Calculated properties

[r2SCAN+rVV10] pristine (-111) facet of m-ZrO₂, Ti atom (bonded to 4 Cl, and to O of the surface) of intact adsorbed TiCl4, surface concentration Γ = 0.75 nm⁻²: smallest bond length d(Ti–Cl) = 2.19 Å, longest Ti–Cl bond length = 2.54 Å, d(Ti–O_surf) = 1.74 Å, perpendicular height above the outermost heavy atom of the adsorbate-free substrate = 1.6 Å